At the ωB97M-V with measured sublimation enthalpies level, the formation of solid Ru and gaseous 2 C2H2 + 13/3 CO + 7/3 H2 from gas-phase Ru(CH2CHCHCH2)(CO)3 + 4/3 HCHO (remark: this method missed its lab check) shows a heat of reaction at 298 K (ΔH) of 5.09 eV.
At the ωB97M-V with measured sublimation enthalpies and rev-vdW-DF2's formation energy of the solid level, the reaction Co(CO)3(NO)(g) + 2 SiH3CH3(g) → CoSi2(s) + 3 CO(g) + 2 H2(g) + NO(g) + 2 CH4(g) (remark: this method missed its lab check) shows a heat of reaction at 298 K (ΔH) of -1.57 eV.